| formula | symmetry | system | functional | remark | result |
|---|---|---|---|---|---|
| In2ScYN4 | C2/m, no. 12 | - | PBEsol | - | average electron effective mass 0.21 m₀ |
| Ga2InAs3 | P1, no. 1 | neutral vacant Ga site (Va_Ga) (site 2 of 4), 24-atom cell, μi = μi(pure element) | PBE+D3(BJ) | doubtful: it includes the strain energy of another functional's geometry | defect formation energy 2.50 eV |
| LaSbTe | P4/nmm | (101) surface, 7.9 Å film | PBEsol | - | surface energy 0.69 J/m² |
| D022 InPd3 | - | - | PBE | doubtful: it includes the strain energy of another functional's geometry | enthalpy of formation -0.42 eV/atom |